Relaxed structures from a DFT study of these cases:
- solid Pb(C11H21Si2)2 (C11H21Si2 has SMILES C[Si](C)(C)c1cc[c-]([Si](C)(C)C)c1); molecular crystal
- gaseous Pb(C11H21Si2)2 (C11H21Si2 has SMILES C[Si](C)(C)c1cc[c-]([Si](C)(C)C)c1)

They can include metastable forms, forms that only their symmetry keeps from distorting, and reference structures, such as a clean host or a free molecule. Many lattices were held, and may come from another functional.

The crystal (Pb(C11H21Si2)2), relaxed in rev-vdW-DF2 with the lattice free:
{"group": "P2_1/c", "cell": {"a": 10.853, "b": 20.998, "c": 16.278, "beta": 128.85}, "sites": [["C", "4e", 0.0071, 0.0772, 0.0734], ["C", "4e", 0.0177, 0.6902, 0.3171], ["C", "4e", 0.0613, 0.0556, 0.2808], ["C", "4e", 0.0952, 0.5709, 0.9791], ["C", "4e", 0.1567, 0.6619, 0.147], ["C", "4e", 0.2069, 0.6498, 0.7857], ["C", "4e", 0.2253, 0.2439, 0.9809], ["C", "4e", 0.2298, 0.1436, 0.7974], ["C", "4e", 0.2376, 0.0653, 0.9597], ["C", "4e", 0.2862, 0.1973, 0.5348], ["C", "4e", 0.2964, 0.5252, 0.2105], ["C", "4e", 0.3036, 0.1299, 0.2808], ["C", "4e", 0.3542, 0.2052, 0.0062], ["C", "4e", 0.3888, 0.6135, 0.7055], ["C", "4e", 0.3922, 0.1783, 0.3592], ["C", "4e", 0.4148, 0.0959, 0.2774], ["C", "4e", 0.4304, 0.6227, 0.1485], ["C", "4e", 0.4476, 0.6742, 0.0984], ["C", "4e", 0.451, 0.6018, 0.4971], ["C", "4e", 0.4545, 0.1972, 0.5957], ["C", "4e", 0.4894, 0.5573, 0.9153], ["C", "4e", 0.4939, 0.2425, 0.0771], ["H", "4e", 0.0093, 0.7233, 0.3661], ["H", "4e", 0.0151, 0.111, 0.0249], ["H", "4e", 0.0175, 0.0567, 0.5392], ["H", "4e", 0.0333, 0.2143, 0.2583], ["H", "4e", 0.0448, 0.6477, 0.1296], ["H", "4e", 0.065, 0.5472, 0.259], ["H", "4e", 0.0699, 0.6109, 0.9267], ["H", "4e", 0.072, 0.0337, 0.083], ["H", "4e", 0.1004, 0.2306, 0.9271], ["H", "4e", 0.11, 0.1618, 0.7603], ["H", "4e", 0.1166, 0.0092, 0.29], ["H", "4e", 0.1174, 0.0742, 0.3606], ["H", "4e", 0.1183, 0.5641, 0.4714], ["H", "4e", 0.1187, 0.081, 0.9292], ["H", "4e", 0.1224, 0.6107, 0.7389], ["H", "4e", 0.1319, 0.7034, 0.0969], ["H", "4e", 0.1375, 0.5308, 0.959], ["H", "4e", 0.1442, 0.6817, 0.3575], ["H", "4e", 0.1586, 0.6933, 0.737], ["H", "4e", 0.1921, 0.5082, 0.201], ["H", "4e", 0.2123, 0.6575, 0.8549], ["H", "4e", 0.2159, 0.1582, 0.5305], ["H", "4e", 0.218, 0.0996, 0.7561], ["H", "4e", 0.2232, 0.0216, 0.9169], ["H", "4e", 0.2378, 0.6778, 0.2299], ["H", "4e", 0.2913, 0.1794, 0.7852], ["H", "4e", 0.3037, 0.0527, 0.0435], ["H", "4e", 0.3186, 0.5702, 0.6641], ["H", "4e", 0.3287, 0.6535, 0.6493], ["H", "4e", 0.3409, 0.0148, 0.6917], ["H", "4e", 0.3443, 0.2123, 0.3832], ["H", "4e", 0.3522, 0.7049, 0.0364], ["H", "4e", 0.3767, 0.5958, 0.4109], ["H", "4e", 0.3866, 0.0549, 0.2269], ["H", "4e", 0.387, 0.7282, 0.3913], ["H", "4e", 0.3892, 0.5373, 0.2944], ["H", "4e", 0.3911, 0.0452, 0.5572], ["H", "4e", 0.3919, 0.6364, 0.5133], ["H", "4e", 0.4145, 0.5148, 0.8755], ["H", "4e", 0.4543, 0.5558, 0.5312], ["H", "4e", 0.4948, 0.1072, 0.7752], ["H", "4e", 0.499, 0.5669, 0.9857], ["Pb", "4e", 0.3951, 0.2104, 0.1926], ["Si", "4e", 0.0884, 0.1132, 0.2044], ["Si", "4e", 0.2447, 0.595, 0.1214], ["Si", "4e", 0.3424, 0.1288, 0.9426], ["Si", "4e", 0.4079, 0.6292, 0.8274]]}

A free molecule (22 C, 42 H, 1 Pb and 4 Si atoms), relaxed in rev-vdW-DF2:
69
pbc="F F F"
H 3 -1.225 2.665
H 3.301 -2.971 2.494
H 3.33 -2.218 4.104
H 1.188 -4.297 5.115
H 1.159 -5.036 3.493
H -0.351 -4.463 4.235
H 0.409 -0.22 4.066
H 0.629 -1.289 5.472
H -0.876 -1.362 4.528
H -1.808 -1.132 -3.203
H -0.545 -1.028 -4.452
H -0.433 -0.028 -2.982
H 0.269 -4.881 -2.783
H -0.067 -4.079 -4.339
H -1.351 -4.23 -3.114
H 2.665 -2.965 -2.303
H 2.436 -1.201 -2.29
H 2.34 -2.099 -3.821
H -4.352 2.698 1.921
H -4.287 1.013 1.351
H -5.578 2.099 0.784
H -3.726 5.04 -0.089
H -4.951 4.404 -1.217
H -3.277 4.669 -1.768
H -4.759 1.477 -2.221
H -3.519 0.369 -1.584
H -3.062 1.664 -2.714
H 4.481 0.988 -0.188
H 3.002 0.005 -0.047
H 3.442 1.143 1.248
H 3.394 1.995 -2.976
H 1.848 2.868 -3.071
H 1.864 1.11 -2.791
H 4.323 4.025 -0.74
H 3.327 4.225 0.722
H 2.742 4.842 -0.838
H -2.026 -2.732 2.091
H -2.368 -2.631 -0.564
H -1.682 2.779 2.325
H 0.992 2.668 2.193
H 1.906 -2.305 0.254
H -0.569 2.272 -1.863
C 2.82 -2.209 3.128
C 0.722 -4.241 4.118
C 0.216 -1.235 4.452
C -0.723 -1.021 -3.364
C -0.274 -4.048 -3.257
C 2.088 -2.14 -2.749
C -4.509 2.048 1.045
C -3.892 4.334 -0.918
C -3.718 1.417 -1.864
C 3.433 1 0.154
C 2.379 2.054 -2.551
C 3.289 4.016 -0.359
C -1.229 -2.609 1.357
C -1.41 -2.55 -0.046
C -1.099 2.643 1.413
C 0.312 2.577 1.344
C 0.826 -2.381 0.389
C -0.512 2.37 -0.777
C 0.168 -2.5 1.652
C -0.13 -2.406 -0.676
C -1.639 2.508 0.094
C 0.705 2.407 -0.025
Si 0.98 -2.549 3.333
Si 0.239 -2.399 -2.508
Si -3.436 2.58 -0.409
Si 2.448 2.366 -0.696
Pb -0.516 0.008 0.618

A free molecule (22 C, 42 H, 1 Pb and 4 Si atoms), relaxed in rev-vdW-DF2:
69
pbc="F F F"
H 4.201 -1.928 3.002
H 3.466 -1.047 1.646
H 3.787 -2.791 1.502
H 2.499 -4.055 4.612
H 2.089 -4.861 3.075
H 0.795 -4.321 4.167
H 1.228 -0.067 3.687
H 1.94 -1.039 4.997
H 0.237 -1.272 4.541
H -0.491 -0.015 -2.915
H 0.116 -0.876 -4.352
H 1.164 -0.667 -2.928
H -2.371 -2.807 -4.16
H -2.953 -1.998 -2.688
H -2.654 -3.754 -2.683
H 0.263 -4.862 -2.807
H 1.639 -3.741 -2.897
H 0.561 -3.934 -4.301
H -4.652 3.775 0.694
H -4.893 2.022 0.894
H -5.737 2.892 -0.406
H -3.039 4.854 -1.793
H -4.124 3.968 -2.896
H -2.365 3.707 -2.972
H -4.572 0.928 -2.549
H -3.772 0.035 -1.233
H -2.82 0.636 -2.613
H 3.92 4.259 -0.396
H 2.483 4.929 0.42
H 2.362 4.35 -1.256
H 4.27 2.211 1.953
H 2.921 1.162 2.444
H 2.847 2.912 2.755
H 4.073 1.238 -1.044
H 2.502 1.295 -1.876
H 2.766 0.129 -0.558
H -1.409 -3.04 2.483
H -2.445 -3.064 0.012
H -2.448 2.624 2.095
H 0.157 2.539 2.726
H 1.779 -2.026 -0.316
H -0.183 2.224 -1.613
C 3.454 -2.002 2.195
C 1.789 -4.06 3.769
C 1.245 -1.071 4.142
C 0.128 -0.864 -3.25
C -2.283 -2.788 -3.062
C 0.59 -3.886 -3.2
C -4.788 2.827 0.15
C -3.21 3.884 -2.287
C -3.657 0.876 -1.937
C 2.829 4.151 -0.278
C 3.172 2.15 2.028
C 2.984 1.155 -0.894
C -0.865 -2.806 1.567
C -1.412 -2.817 0.264
C -1.627 2.511 1.385
C -0.254 2.461 1.719
C 0.796 -2.26 0.098
C -0.44 2.287 -0.553
C 0.523 -2.46 1.489
C -0.389 -2.475 -0.678
C -1.768 2.404 -0.034
C 0.515 2.324 0.516
Si 1.751 -2.393 2.895
Si -0.499 -2.497 -2.543
Si -3.352 2.498 -1.021
Si 2.372 2.434 0.347
Pb -0.745 -0.108 0.72
